{"compound": "oxygen vacancy with 2 neighboring O replaced by 2 N near the interface between amorphous SiO₂ and amorphous InGaZnO₄ (model 2)", "system": "1.3 Å into the amorphous InGaZnO4 from interface 2", "method": "TASK", "remark": "one site in one model; shallow levels aren't counted; the defect moves or rebonds away from this site; includes a wider rearrangement of the stack; a more oxidized form may be more stable", "most stable defect charge state with the Fermi energy at the amorphous InGaZnO₄ valence-band edge [e]": 6}
{"compound": "CaF2", "space_group": "Fm-3m", "system": "Y on Ca's site next to a vacancy of Ca, in its lowest form at each charge", "method": "HSE", "remark": "not checked against measurements", "ΔE_f (q = -1, E_F = E_VBM) at a hydrostatic volume change ΔV/V_0 = -1.5% [meV]": 82, "ΔE_f (q = -1, E_F = E_VBM) at a hydrostatic volume change ΔV/V_0 = +1.5% [meV]": -88, "change in defect formation energy at -2% biaxial strain in the (001) plane, most favorable orientation, charge state -1, Fermi level at the VBM [meV]": 70, "change in defect formation energy at +2% biaxial strain in the (001) plane, most favorable orientation, charge state -1, Fermi level at the VBM [meV]": -327, "formation energy at -1% strain under [110] uniaxial stress relative to the unstrained crystal, charge state -1, energetically most favourable orientation, Fermi level at the valence band maximum [meV]": 10, "formation energy at +1% strain under [110] uniaxial stress relative to the unstrained crystal, charge state -1, energetically most favourable orientation, Fermi level at the valence band maximum [meV]": -44}
{"compound": "α-Al₂O₃(0001), initially bare, with O replaced by 2 F at 2.9 per nm²", "system": "recoil ejection of F from the surface, kick along the outward normal to the F atom, which has 2 F-Al bonds to the surface and lies 0.32 Å below the highest atom, 1.37 nm² cell at 0 K", "method": "r2SCAN molecular dynamics", "remark": "not checked against measurements; the fragment may still share charge with the slab where its flight was stopped", "estimated final outward KE of ejected F following a recoil of 10.07 eV [eV]": 0.39}
{"compound": "amorphous ternary oxide containing gallium and zinc in a mole ratio of 1 to 1", "system": "Ga atom (bonded to 4 O; 3.54 Å from the defect) at an O vacancy holding one H (charge +1; as H on metal; the missing O was bonded to 1 Ga and 2 Zn; nearest metals Zn at 1.6 Å, Zn at 1.9 Å, Ga at 2.8 Å, Ga at 3.2 Å and Ga at 3.4 Å)", "method": "HSE06 on r2SCAN geometries", "remark": "such values missed their lab check; a learned potential made the glass; includes a lasting rearrangement of the glass", "⁷¹Ga quadrupole coupling C_Q (eQV_zz/h) [MHz]": -14.7}
{"compound": "gaseous Si(OMe)2(OEt)", "system": "name: ethoxodimethoxosilicon", "method": "G0W0@ωB97X-D3(BJ)//ωB97X-D3(BJ)", "remark": "not checked against measurements", "binding energy of occupied level 7 counted down from the HOMO, degenerate levels counted once [eV]": 12.6, "binding energy of occupied level 8 counted down from the HOMO, degenerate levels counted once [eV]": 13.4, "binding energy of occupied level 9 counted down from the HOMO, degenerate levels counted once [eV]": 13.8, "binding energy of occupied level 10 counted down from the HOMO, degenerate levels counted once [eV]": 14.5, "binding energy of occupied level 11 counted down from the HOMO, degenerate levels counted once [eV]": 15.3, "binding energy of occupied level 12 counted down from the HOMO, degenerate levels counted once [eV]": 15.8}
{"compound": "vacancy on the Ga site near the interface of Si₃N₄ on both polar surfaces of Al₀.₂₅Ga₀.₇₅N", "system": "3.9 Å into the Al0.25Ga0.75N from interface 2, the N face, (000-1), of Al0.25Ga0.75N against Si3N4, at a site bonded to 4 N", "method": "HSE", "remark": "one site in one model; a metastable level; the defect moves or rebonds away from this site; this method missed its lab check", "Fermi level above the amorphous Si₃N₄ VBM at which charge states +2 and +1 have equal formation energy [eV]": 0.39, "trap depth below the conduction band of amorphous Si₃N₄, +2/+1 transition [eV]": 4.05}
{"compound": "AlH(N(CH3)2)2 adsorbed on Al-terminated NiAl(100)", "method": "r2SCAN+rVV10//rev-vdW-DF2", "remark": "the same calculation in rev-vdW-DF2 missed its lab check on binding energies", "adsorption free energy in the harmonic approximation at 200 °C and 10 Pa [eV]": -2.12, "adsorption free energy in the harmonic approximation at 300 °C and 10 Pa [eV]": -1.80, "adsorption free energy in the harmonic approximation at 400 °C and 10 Pa [eV]": -1.49}
{"compound": "amorphous ternary oxide containing indium and gallium in a mole ratio of 1 to 5", "system": "Ga atom (with a share of the trapped electrons; neighbours O at 1.89, 1.90 and 1.92 Å; nearest metal In at 2.66 Å; 1.52 Å from the defect) at an O vacancy (charge 0; the missing O was bonded to 1 In and 2 Ga; nearest metals Ga at 1.5 Å, In at 1.8 Å, Ga at 2.3 Å, Ga at 3.2 Å and Ga at 3.4 Å)", "method": "LAK on r2SCAN geometries", "remark": "such values missed their lab check; a learned potential made the glass", "⁷¹Ga quadrupole coupling C_Q (eQV_zz/h) [MHz]": 22.6, "EFG asymmetry parameter η": 0.81}
{"compound": "rhenium", "space_group": "P6₃/mmc, no. 194", "system": "suspended 0.74 nm diameter [21̄1̄0]-oriented nanowire, 8 atoms per repeat, 300 K, current along the wire, by projection on atomic spheres", "method": "r²SCAN", "remark": "partly reconstructed from the ideal cut", "fraction of the ballistic conductance carried by undercoordinated atoms [%]": 93.0}
{"compound": "the reaction H2O2* → OOH* + H* on Mo(110) precovered with 3.6 PF3 per nm²", "system": "1.12 nm² cell", "method": "rev-vdW-DF2", "remark": "this method missed its lab check on clean surfaces' barriers; only an estimate, as no saddle converged; a reactant or product has no intact minimum", "apparent activation energy relative to the gas-phase reactant [eV]": -0.95}
{"compound": "elemental silicon", "system": "substitutional bismuth atom next to a substitutional gold atom, net spin 0 μB at charge 0 and 1 μB at charge -1", "method": "HISS", "remark": "the spin is unsure", "mass-weighted atomic displacement between the relaxed 0 and -1 charge states [amu^½ Å]": 2.32, "ΔR_max between charge states 0 and -1 [angstrom]": 0.09}
{"compound": "gaseous AcOtBu", "system": "name: tert-butyl acetate", "method": "CCSD(T)//ωB97X-D3(BJ)", "vertical IP [eV]": 10.07, "adiabatic IE [eV]": 9.68}
{"compound": "2-atom W cluster on bare hexagonal La₂O₃(0001)", "system": "unreacted with the surface", "method": "rev-vdW-DF2", "remark": "the same calculation in r2SCAN+rVV10 missed its lab check", "energy of the heaped or upright form relative to the flat-lying form [eV]": 2.00}
{"compound": "disilicon dinitride oxide", "system": "struck O lattice atom, sinoite structure, axes c < b < a, bonded to 2 Si, 200-atom cell at 0 K, kicked along [-0.39 1 -0.21], 48° from pointing at a bonded neighbour, on a line that passes 0.6 Å from the N atom 2.6 Å ahead", "method": "r2SCAN molecular dynamics", "maximum excursion d_max of the primary knock-on atom (PKA) following a recoil of 11.9 eV [angstrom]": 1.67, "maximum excursion d_max of the primary knock-on atom (PKA) following a recoil of 14.3 eV [angstrom]": 1.89, "maximum excursion d_max of the primary knock-on atom (PKA) following a recoil of 17.2 eV [angstrom]": 2.30, "maximum excursion d_max of the primary knock-on atom (PKA) following a recoil of 20.6 eV [angstrom]": 3.65, "maximum excursion d_max of the primary knock-on atom (PKA) following a recoil of 22.6 eV [angstrom]": 5.96, "maximum excursion d_max of the primary knock-on atom (PKA) following a recoil of 24.8 eV [angstrom]": 5.71}
{"compound": "reaction TiCpCl* → TiCl* + (Cp)* on Si/Ti-terminated Ti5Si3(0001)", "method": "rev-vdW-DF2", "remark": "the saddle has no imaginary mode on a rigid slab; the program warned about an electronic state", "Ti-C bond length in the transition state (breaking bond) [angstrom]": 2.70, "net atomic Bader charges summed over the adsorbate in the transition state [e]": -0.76, "zero-point energy correction to the forward activation energy [eV]": -0.01}
{"compound": "amorphous SiO₂ surface carrying 4.1 × 10¹⁴ OH/cm²", "system": "band of the antisymmetric Si-O stretch of O bonded to two Si (one mode per cell) at the reacting site after the step O-H* + SiMe3(OMe) → O-SiMe2(OMe)* + CH4, 1.5 nm² cell", "method": "GGA-PBEsol", "remark": "not checked against measurements; one small patch, and a learned potential made the glass; the product may have lower forms", "surface-normal component of the infrared intensity per cell [km/mol]": 280}
{"compound": "LiF(100)", "system": "ligand transfer F* + Al(CH3)2(OCH3) → OCH3* + AlF(CH3)2, which hands OCH3 to a top Li atom (originally bonded to 5 F), 1.18 nm² cell", "method": "r2SCAN+rVV10", "interatomic O-Li distance in the activated complex (bond made by the reaction) [angstrom]": 2.10, "interatomic Al-F distance in the activated complex (bond made by the reaction) [angstrom]": 1.94, "aluminum-oxygen distance in the transition-state geometry, for the bond that breaks [angstrom]": 2.01, "length of the shortest of 5 scissile F-Li bonds in the transition-state geometry [angstrom]": 1.95, "F–Li separation at the saddle point (longest of 5 bonds broken in the reaction) [angstrom]": 3.52, "lower limit of the imaginary vibrational frequency at the transition state [1/cm]": 59}
{"compound": "HfZrO4", "space_group": "Pc", "system": "F on O's site next to N on O's site, polar orthorhombic phase, Hf and Zr in alternate (001) planes, charge +1, spin 1/2, on the O site with 1 Hf and 2 Zr at a mean 2.11 Å and the O site with 2 Hf and 1 Zr at a mean 2.11 Å, about C1 symmetry, nucleus: O with 2 Hf at 2.14 to 2.23 Å and 2 Zr at 2.14 to 2.26 Å, 2.79 Å from the atom with the most spin", "method": "PBEsol on HSE06 geometries", "remark": "this charge is never the stable one", "¹⁷O A_iso [MHz]": -8.51, "¹⁷O anisotropic HFCC A_aniso (A∥ = A_iso + 2A_aniso) [MHz]": -4.72, "e²qQ/h for ¹⁷O [MHz]": -1.56, "Voronoi spin population of the atom [electrons]": 0.030}
{"compound": "aluminium nitride", "system": "sulfur-on-nitrogen substitution next to a carbon-on-nitrogen substitution, charge +1, Cs symmetry, local vibrational mode: the only one, in a phonon gap", "method": "r²SCAN", "remark": "its lab check passed, but had no case like this", "harmonic vibrational frequency [1/cm]": 597}
{"compound": "Ru2Al3", "space_group": "I4/mmm", "system": "Nb migration by the vacancy mechanism, on Al's site, paired with a vacancy of Al, rich limits set by the pure elements or spontaneous vacancies, ignoring other compounds", "method": "optB86b-vdW on r2SCAN geometries", "remark": "the same calculation in r2SCAN missed its lab check; a lower, disordered structure isn't counted; an upper bound; diffusion in real samples may be far faster", "diffusion activation energy at the equilibrium vacancy concentration under Ru-rich conditions [eV]": 2.95, "diffusion activation energy at the equilibrium vacancy concentration under Al-rich conditions [eV]": 4.06}
{"compound": "product complex of the gas-phase reaction Ru(cyclo[CHCHCHCHN])(EtCp) + Si(NH2)4 → Ru(cyclo[CHCHCHCHN])(NHSi(NH2)3) + EtCpH", "system": "singlet; second reactant: a molecular model of an amino group; surface modeled: silicon nitride; EtCpH: 1-ethylcyclopentadiene", "method": "ωB97X-D3(BJ)", "H–C separation for the bond created by the reaction [angstrom]": 1.10, "H-C MBO (bond formed on reaction)": 0.89}
{"compound": "germanium", "space_group": "Fd3̄m, no. 227", "system": "carbon replacing germanium at the Shockley partial of 90° character, Burgers vector 1/6⟨112⟩, line along ⟨110⟩, glide plane (111), core structure: glide set, with the single-period reconstruction, one defect per 16.1 Å of line", "method": "HSE06 on r2SCAN geometries", "remark": "the same calculation in r2SCAN missed its lab check in Si; an electronic state is unsure", "E_b to the dislocation (q = 0, E_b > 0 attractive) [eV]": 0.87}
{"compound": "reaction Co(tmeda)Cl2* → Co(CH3N(CH2)CH2CH2N(CH3)CH3)Cl2* + H* on Si-terminated CoSi2(111) precovered with 5.4 CH3 per nm²", "system": "1.49 nm² cell, tmeda: tetramethylethylenediamine", "method": "r2SCAN+rVV10//rev-vdW-DF2", "remark": "the same calculation in rev-vdW-DF2 missed its lab check on clean surfaces' barriers; the surface itself rearranges", "activation energy (E_a) relative to the adsorbed reactant state [eV]": 1.24, "transition-state destabilization relative to the clean surface, both energies referenced to the gas (positive = less stable) [eV]": 0.45}
{"compound": "C interstitial near the SiO₂/4H-SiC(11̄00) interface", "system": "2.4 Å into the 4H-SiC from interface 1, bonded to 1 C + 2 Si at charge +2, bonded to 1 C + 3 Si at charge -2, Fermi level at the VBM of 4H-SiC, against graphite", "method": "HSE", "remark": "one site in one model; the defect moves or rebonds away from this site; not checked against measurements", "ΔE_f, charge state 0 [eV]": 5.88}
{"compound": "(0001) surface of β-Si₃N₄ covered with NH₂ (6.0 nm⁻²) and NH (6.0 nm⁻²)", "system": "reaction N-SiMe(NMe2)2* + NH3 → N-SiMe(NH2)(NMe2)* + HNMe2 (co-reactant's ligand exchange; following N-H* + SiMe(NMe2)3 → N-SiMe(NMe2)2* + HNMe2; the grafted Si is bonded to one NH of the surface), 1.50 nm² cell", "method": "r2SCAN+rVV10", "ε_HOMO of the product slab relative to the vacuum level after removal of any volatile product [eV]": -4.48, "lowest unoccupied orbital energy of the slab on the vacuum scale after the step, once any gaseous product has left [eV]": -0.67, "change in slab dipole per cell along the outward normal from before to after the step, once any volatile product has left [e Å]": -0.03}
{"compound": "zinc monoselenide", "system": "antimony-on-selenium substitution, charge -1, no free-carrier scattering, 1e20 defects/cm³", "method": "PBEsol (partly with r2SCAN force constants) + T-matrix and Boltzmann transport", "remark": "the same calculation in r2SCAN missed its lab check on dopants that give free carriers; the defect's scattering is probably a little low; the change in the bonds probably reaches beyond the atoms calculated", "lattice thermal conductivity κ_L at 200 K [W/mK]": 23.8, "lattice thermal conductivity κ_L at 400 K [W/mK]": 11.5, "lattice thermal conductivity κ_L at 600 K [W/mK]": 7.23}
{"compound": "ferroelectric orthorhombic HfO₂ (space group Pca21) with 3.12% of the anion sites occupied by S", "system": "stress-free, Hf32O62S2 cell, uniform polarization reversal through the tetragonal structure", "method": "r²SCAN", "remark": "not checked against measurements; the tetragonal structure is distorted", "transition-state energy for polarization switching, relative to the initial polar state [meV per formula unit]": 95.8, "reaction energy of polarization switching, E_final − E_initial, without dopant rearrangement [meV per formula unit]": 0.0, "½ΔP on switching, c-axis component [μC/cm²]": 57.2}
{"compound": "cubic diamond (carbon)", "system": "substitutional zirconium atom, charge -1, spin 1/2, about D2d symmetry, nucleus: C with 4 C at 1.48 to 1.57 Å, 2.61 Å from the atom with the most spin, mean of 8 alike", "method": "HSE", "principal ¹³C hyperfine coupling constant of smallest magnitude [MHz]": 51.2, "¹³C hyperfine tensor eigenvalue with the second-largest absolute value [MHz]": 51.3, "¹³C hyperfine tensor eigenvalue with the largest absolute value [MHz]": 54.3, "core contribution to A_iso(¹³C) [MHz]": 0.48}
{"compound": "bare (111)-oriented Rh", "system": "band of the in-plane vibration of H bonded to three Rh (the higher in wavenumber of 2 such; one mode per cell) at the reacting site after the step N2H4 → NHNH2* + H* (N2H4 dissociates at a bond to H), 1.0 nm² cell", "method": "rev-vdW-DF2", "remark": "such values missed their lab check in r2SCAN+rVV10; the product may have lower forms", "harmonic frequency [1/cm]": 764}
{"compound": "amorphous HfO2 on amorphous Al2O3", "system": "O atom (bonded to 4 Hf at 2.11 to 2.53 Å; 4.5 Å from the defect's centre; 3.4 Å into the amorphous HfO2 from the other interface) at an O vacancy (charge +2; 4.1 Å into the amorphous HfO2 from the interface) in a stack", "method": "HSE06 ΔSCF", "remark": "atoms' shifts narrowly missed their lab check; one small model of the interface", "O 1s core-level shift relative to the same atom in the defect-free structure [eV]": 0.35}
{"compound": "amorphous ternary oxide containing indium and zinc in a mole ratio of 1 to 1", "system": "In atom (bonded to 5 O and 1 H; to 6 O without the defect; 1.99 Å from the defect) at an O vacancy holding two H (charge +2; as one H on metal and a hydroxyl; the missing O was bonded to 3 In; nearest metals In at 1.9 Å, In at 2.3 Å, In at 2.7 Å, Zn at 3.3 Å and Zn at 3.4 Å)", "method": "r²SCAN", "remark": "such values missed their lab check, which had only other elements; a learned potential made the glass; includes a lasting rearrangement of the glass; the sign means little, as η is near 1", "quadrupole coupling constant C_Q of ¹¹⁵In [MHz]": 110, "EFG asymmetry parameter η": 0.94}
{"compound": "amorphous ternary oxide containing indium and gallium in a mole ratio of 1 to 1", "system": "Ga atom (bonded to 5 O; 3.05 Å from the defect) at an O vacancy holding two H (charge +2; as one H on metal and a hydroxyl; the missing O was bonded to 3 Ga; nearest metals Ga at 1.9 Å, Ga at 2.0 Å, Ga at 2.4 Å, In at 3.3 Å and Ga at 3.3 Å)", "method": "r²SCAN", "remark": "such values missed their lab check; a learned potential made the glass", "⁷¹Ga quadrupole coupling C_Q (eQV_zz/h) [MHz]": 18.3, "EFG asymmetry parameter η": 0.65}